First-principles data

TiS3 [P21/m], titanium vacancy defect (Vac_Ti), growth conditions giving the lowest defect formation energy by r²SCAN+rVV10 with HSE06 band edges => formation energy with Fermi level in mid gap 2.54 eV
BaAgSF [P4/nmm], Ni on Ag's site, in the growth that favours it most by r²SCAN with HSE06 band edges (remark: further charges may be stable) => formation energy with Fermi level in mid gap 0.76 eV